Simulation summary

Task: estimate the derived from displacements and Berry phases for the dielectric response (r²SCAN+U) result for monoclinic Li₅Ni₅Sn₂O₁₂ in C2.
Answer: mean frequency of the polar vibrations 297 cm⁻¹

Task: estimate the derived from displacements and Berry phases for the dielectric response (r²SCAN+U) result for triclinic Fe₁₅O₁₆ in P1.
Answer: mean frequency of the polar vibrations 221 cm⁻¹

Q: What does derived from displacements and Berry phases for the dielectric response (r²SCAN+rVV10) give for Mg4MnSe5 in I-4?
A: The mean frequency of the polar vibrations is 261 cm⁻¹.

Q: What does derived from displacements and Berry phases for the dielectric response (r²SCAN) give for tetragonal Zn₃MnS₄ in I4̄2m?
A: The mean frequency of the polar vibrations is 273 cm⁻¹.

Q: What does derived from displacements and Berry phases for the dielectric response (r²SCAN+U) give for langasite-type Sr₃Fe₃SbSi₂O₁₄?
A: The mean frequency of the polar vibrations is 53 cm⁻¹.

Task: estimate the derived from displacements and Berry phases for the dielectric response (r²SCAN) result for orthorhombic Gd₃AlO₆ in Cmc2₁.
Answer: mean frequency of the polar vibrations 225 cm⁻¹

Q: What does derived from displacements and Berry phases for the dielectric response (r²SCAN+U) give for monoclinic NbV₃O₈ in Cm?
A: The mean frequency of the polar vibrations is 304 cm⁻¹.

Q: What does derived from displacements and Berry phases for the dielectric response (r²SCAN+U) give for melilite-type Ba₂CoSi₂O₇?
A: The mean frequency of the polar vibrations is 166 cm⁻¹.

Task: estimate the derived from displacements and Berry phases for the dielectric response (r²SCAN+U) result for Ag2NiMnO4 in P2/m.
Answer: mean frequency of the polar vibrations 272 cm⁻¹

Q: What does derived from displacements and Berry phases for the dielectric response (r²SCAN+U) give for monoclinic NaYMnWO₆ in P2₁?
A: The mean frequency of the polar vibrations is 221 cm⁻¹.

Q: What does derived from displacements and Berry phases for the dielectric response (r²SCAN) give for Gd5Y3O12 in I212121?
A: The mean frequency of the polar vibrations is 295 cm⁻¹.

Task: estimate the derived from displacements and Berry phases for the dielectric response (r²SCAN) result for orthorhombic gadolinium scandium oxide in Pnma.
Answer: mean frequency of the polar vibrations 177 cm⁻¹